According to PET-OMat-S (machine-learned potential), YFeAl4 (001) (space group #51) (13.3 Å thick layer) has a γ_surf of 1.14 J/m². According to SevenNet-l3i5 (machine-learned potential), SrPt2In2 (space group #11) has a ΔE_f of -0.70 eV per atom.